Within mBJ, SnSiO<sub>4</sub> (space group P312) (+3% (0001) biaxial strain) (remark: doubtful) is found to have a harmonic mean of the directional hole effective masses of 5.896 mₑ.
Within DFT-r2SCAN, SnGeSeTe (space group Pmmm) is found to have a cell volume per atom of 27 Å³/atom.
Hf5C4O (space group R-3m) (-2% uniaxial strain along [11-20]) was studied in DFT-r2SCAN, where its average DOS within approximately ±0.2 eV of the Fermi level equals 0.266 states/eV per atom, its strain energy per atom equals 6.874 meV per atom and its uniaxial normal stress (compression negative) equals -8.936 GPa.
Pb2TiSiO6 (space group P4/mmm) was studied in vdW-DF-C09, where its harmonic mean of the directional hole effective masses equals 0.394 mₑ.